DFT results

NiFeGaO4 [#91] by r2SCAN+U -> 3d orbital population per Ni atom (occupied states) 8.2, normalized first moment of the occupied Ni 3d projected density of states about the VBM -2.55 eV, 3d orbital population per Fe atom (occupied states) 5.6, normalized first moment of the occupied Fe 3d projected density of states about the VBM -6.02 eV, 4s orbital population per Ga atom (occupied states) 0.5, normalized first moment of the occupied Ga 4s projected density of states about the VBM -6.36 eV
Y2RhZn3 [#8] by r2SCAN -> 4d orbital population per Y atom (occupied states) 2.4, band center ε_4d − E_F of occupied Y states -2.09 eV, 4d orbital population per Rh atom (occupied states) 8.6, band center ε_4d − E_F of occupied Rh states -2.25 eV, 3d orbital population per Zn atom (occupied states) 9.9, band center ε_3d − E_F of occupied Zn states -7.32 eV
C14H14F2N2NiO10S2 [P-1] by r2SCAN+rVV10 -> 2p orbital population per N atom (occupied states) 3.8, normalized first moment of the occupied N 2p projected density of states about the VBM -3.92 eV, 1s orbital population per H atom (occupied states) 0.5, normalized first moment of the occupied H 1s projected density of states about the VBM -6.90 eV, 3d orbital population per Ni atom (occupied states) 8.3, normalized first moment of the occupied Ni 3d projected density of states about the VBM -1.24 eV
MgGa2SiAs4 [#121] by r2SCAN -> 4s orbital population per Ga atom (occupied states) 1.1, normalized first moment of the occupied Ga 4s projected density of states about the VBM -6.90 eV, 4p orbital population per Ga atom (occupied states) 1.9, 3p orbital population per Si atom (occupied states) 2.4, 4s orbital population per As atom (occupied states) 1.5, normalized first moment of the occupied As 4s projected density of states about the VBM -10.73 eV
U3Ni4Si4 [#71] by r2SCAN -> 6d orbital population per U atom (occupied states) 2.9, band center ε_6d − E_F of occupied U states -2.93 eV, 5f orbital population per U atom (occupied states) 2.8, band center ε_5f − E_F of occupied U states -0.70 eV, 3d orbital population per Ni atom (occupied states) 8.8, band center ε_3d − E_F of occupied Ni states -2.40 eV
Na3Cd2SbO6 [#12] by r2SCAN -> 4d orbital population per Cd atom (occupied states) 10, normalized first moment of the occupied Cd 4d projected density of states about the VBM -6.40 eV, 5s orbital population per Sb atom (occupied states) 0.7, normalized first moment of the occupied Sb 5s projected density of states about the VBM -7.43 eV, 5p orbital population per Sb atom (occupied states) 1.1, normalized first moment of the occupied Sb 5p projected density of states about the VBM -3.91 eV
CrGeMoO6 [P42nm] by r2SCAN+U -> 3d orbital population per Cr atom (occupied states) 4.0, normalized first moment of the occupied Cr 3d projected density of states about the VBM -2.34 eV, 4s orbital population per Ge atom (occupied states) 0.6, normalized first moment of the occupied Ge 4s projected density of states about the VBM -8.44 eV, 4p orbital population per Ge atom (occupied states) 0.9, normalized first moment of the occupied Ge 4p projected density of states about the VBM -5.78 eV
Ce2SiCl2 [#166] by r2SCAN+rVV10 -> 3p orbital population per Cl atom (occupied states) 5.4, normalized first moment of the occupied Cl 3p projected density of states about the VBM -5.04 eV
Y2HfIr4Ge3 [#115] by r2SCAN -> 4d orbital population per Y atom (occupied states) 2.0, band center ε_4d − E_F of occupied Y states -2.83 eV, 5d orbital population per Hf atom (occupied states) 3.0, band center ε_5d − E_F of occupied Hf states -3.08 eV, 5d orbital population per Ir atom (occupied states) 8.1, band center ε_5d − E_F of occupied Ir states -3.14 eV
CrRh3Pt2 [Cmmm] by r2SCAN -> 3d orbital population per Cr atom (occupied states) 4.9, band center ε_3d − E_F of occupied Cr states -2.18 eV, 4d orbital population per Rh atom (occupied states) 8.2, band center ε_4d − E_F of occupied Rh states -2.84 eV, 5d orbital population per Pt atom (occupied states) 8.9, band center ε_5d − E_F of occupied Pt states -3.80 eV
BaSr2Cu [#63] by r2SCAN+rVV10 -> 5p orbital population per Ba atom (occupied states) 6.0, band center ε_5p − E_F of occupied Ba states -14.45 eV, 3d orbital population per Cu atom (occupied states) 9.9, band center ε_3d − E_F of occupied Cu states -2.87 eV
La4NiIn [#11] by r2SCAN -> 5s orbital population per In atom (occupied states) 1.2, band center ε_5s − E_F of occupied In states -5.25 eV, 5p orbital population per In atom (occupied states) 2.2, band center ε_5p − E_F of occupied In states -1.19 eV
KHgAsSe3 [#11] by r2SCAN+rVV10 -> 4p orbital population per As atom (occupied states) 2.7, 4p orbital population per Se atom (occupied states) 4.7, normalized first moment of the occupied Se 4p projected density of states about the VBM -2.11 eV
Y5Pd4Ge6 [#71] by r2SCAN -> 4p orbital population per Ge atom (occupied states) 3.0, band center ε_4p − E_F of occupied Ge states -3.07 eV
CaAuSi [Pnma] by r2SCAN -> 5d orbital population per Au atom (occupied states) 9.6, band center ε_5d − E_F of occupied Au states -5.29 eV, 3p orbital population per Si atom (occupied states) 3.6, band center ε_3p − E_F of occupied Si states -2.80 eV
Sc3Ru2Si3 [#63] by r2SCAN -> 3d orbital population per Sc atom (occupied states) 1.8, band center ε_3d − E_F of occupied Sc states -1.93 eV, 4d orbital population per Ru atom (occupied states) 7.5, band center ε_4d − E_F of occupied Ru states -2.62 eV, 3p orbital population per Si atom (occupied states) 3.0, band center ε_3p − E_F of occupied Si states -3.20 eV